DFT results

Sc3GaO6 in R3, at 10 GPa by DFT (PBEsol) → cell volume per atom 11.1 A^3/atom